We ran DFT-HSE06 on Pt_i in CuAu-I GaAlAs2 (an ordered alloy) and found that its nearest-neighbor Pt-Ga distance (charge state 0) is 2.39 angstrom.